First-principles data

| formula | space group | case | experimental value | theory | remark | result |
|---|---|---|---|---|---|---|
| VZn3 | Pm-3m | at 4 GPa | - | LDA | without LO-TO splitting | highest-frequency Γ mode without LO–TO splitting 302 1/cm |
| CsCl-type SiRu | - | - | - | PBEsol | - | atomic volume 12.3 Å³ per atom |
| B3 MgSe | - | - | MgSe (NaCl type (B1), Fm-3m): formation enthalpy -272 kJ/mol (298 K) | PBE | - | ΔHf -1.26 eV atom⁻¹ |
| marcasite-type FeSe2 | Pnnm | uniaxial [001] strain of +2% | unstrained FeSe2 (Pnnm): band gap 0.9 eV | GW (G0W0@PBE) | - | calculated band gap 0.61 eV |